| Crystal | Space group | measured | Functional | Remark | Debye temperature Θ$_D$ from the average sound velocity [K] |
|---|---|---|---|---|---|
| ordered FeCo$_2$Al$_{0.5}$Ga$_{0.5}$C | I4/mmm | - | MACE-MPA-0 (machine-learned potential) | - | 558.3 |
| NaTlFe$_2$S$_4$ | C2 | - | PBEsol | - | 177.3 |
| ordered Cd$_{0.75}$Hg$_{0.25}$Se$_{0.25}$Te$_{0.75}$ | Amm2 | - | PBEsol | - | 162.9 |
| Rb$_2$MgO$_2$ | Ibam | - | BEEF-vdW | - | 212.3 |
| SrAuP | P$\bar{6}$m2 | - | AM05 | - | 265.9 |
| ordered Sn$_{0.3}$Si$_{0.7}$ | Imm2 | - | PET-MAD-S 1.6 (machine-learned potential) | - | 362.0 |
| TiPt$_5$ | Cmmm | - | PBEsol | - | 318.9 |
| herzenbergite (tin(II) sulfide) | - | Debye temperature = 190 K (effective lattice temperature seen by Sn, high-temperature region, 119Sn Mössbauer recoil-free fraction) | PBEsol | doubtful: it relaxed to a cell whose proportions differ from the given one's by over 8% | 247.6 |
| LiCd$_2$AlSe$_4$ | I$\bar{4}$ | - | PBEsol | - | 212.8 |
| CsLiMnTe$_2$ | I$\bar{4}$m2 | - | PBEsol | not the ground state | 174.6 |
| AgCuCo$_2$O$_4$ | P$\bar{6}$m2 | - | r²SCAN | - | 464.8 |
| BaZrWO$_6$ | P312 | - | PBEsol | - | 324.1 |
| GePb$_3$C$_3$Sn | Cm | - | PET-OMat-S (machine-learned potential) | - | 270.7 |
| MgSc$_2$In | P4/mmm | - | PBEsol | - | 351.7 |
| CdSnSe | P3m1 | - | LDA | - | 200.5 |
| AuRhO$_2$ | P6$_3$/mmc | - | PBEsol | - | 306.8 |